Q: What does optB86b-vdW give for 2H-WSe2 (space group P63/mmc)?
A: The density is 9.18 g/cm³ and the energy above competing phases is -553 meV/atom.
In experiments on it, the density is 9.2 g/cm³ (hexagonal, 298 K).

Q: What does r²SCAN give for the (11-20) surface of Au3Hg (space group P63/mmc)?
A: The work function is 4.8 eV.

Q: What does DD-RSH-CAM with spin-orbit coupling give for cesium metagermanate (space group C2/m)?
A: The calculated excess of the least direct gap over the band gap by DD-RSH-CAM is 0.04 eV.

Task: estimate the HSE result for ordered Hf0.3Ti0.7O2 (space group P2/c).
Answer: calculated band gap 4.4 eV

Q: What does r²SCAN give for AlBBe (space group F-43m)?
A: The formation energy is -0.1 eV per atom.

Q: What does r²SCAN give for the (100) surface of CaTi2O5 (space group Pmmn)?
A: The surface energy is 0.8 J/m².

Task: estimate the r²SCAN result for Be2LiPd (space group Fm-3m) (spin-orbit: if heavy).
Answer: phonon-limited resistivity at 300 K along the best direction in r2SCAN, with any correction for spin-orbit coupling 10.76 μΩ cm, ratio of the highest to the lowest resistivity by direction in r2SCAN, with any correction for spin-orbit coupling 1.00, phonon-limited resistivity at 77 K by Ziman's formula in r2SCAN, with any correction for spin-orbit coupling 1.52 μΩ cm, rise of the phonon-limited resistivity with temperature at 300 K 0.393 % per K, Drude lifetime of the electrons at 300 K in r2SCAN, with any correction for spin-orbit coupling 5.9 fs and plasma energy in r2SCAN, with any correction for spin-orbit coupling 8.79 eV

Q: What does phonons at Γ and the response to a field (r2SCAN+rVV10) give for ordered SnAs1.5P0.5 (space group Pbam)?
A: The static permittivity, as AMSET was given it is 15.2 and the polar phonon's effective energy is 26 meV.

Task: estimate the r²SCAN result for Lu2Ir5InB2 (space group Cmmm).
Answer: net magnetic moment 0.0 μB per atom

Q: What does G0W0@r2SCAN give for HgNSi (space group P-3m1)?
A: The lifetime of electrons at 2 eV by G0W0 is 5.5 fs, the inelastic mean free path of electrons at 2 eV by G0W0 is 4.4 nm, the inelastic mean free path of electrons at 5 eV by G0W0 is 1.7 nm, the lifetime of holes at 2 eV by G0W0 is 8.7 fs and the inelastic mean free path of holes at 2 eV by G0W0 is 8.6 nm.

Task: estimate the r2SCAN+rVV10 result for Cs3K2SnP3 (space group P21/c).
Answer: shear modulus 13 GPa and Young's modulus 33 GPa

Task: estimate the r2SCAN+rVV10 result for Ba2CdTe4 (space group Pc).
Answer: calculated band gap 0.0 eV

Task: estimate the HSE result for lanthanum indate (space group R-3).
Answer: net magnetic moment 0.0 μB per atom

Q: What does r²SCAN give for Cu3Po4Ta (space group Fmm2)?
A: The volume is 29 Å³ per atom.

Task: estimate the HSE06 with spin-orbit coupling where it matters, over all directions result for AlF6Tl (space group Fm-3m).
Answer: mean electron effective mass 0.57 electron masses

Q: What does AMSET without the carriers' screening of phonons (r2SCAN's bands fitted to HSE06's, with spin-orbit coupling) give for AgAuSe3Si (space group Cc) (temperature: 600, bands: hse06, carriers: electrons, doping: 19)?
A: The mobility of electrons at 600 K by AMSET is 28 cm²/(V s), the mobility of electrons at 600 K by AMSET along the second-best axis is 19 cm²/(V s), the share of polar phonons in the pure crystal's scattering of electrons at 600 K is 91 %, the rate at which polar phonons scatter electrons in the pure crystal at 600 K is 93.2 per ps, the mobility with 10¹⁹ electrons per cm³ at 600 K by AMSET is 23 cm²/(V s) and the conductivity with 10¹⁹ electrons per cm³ at 600 K by AMSET is 37 S/cm.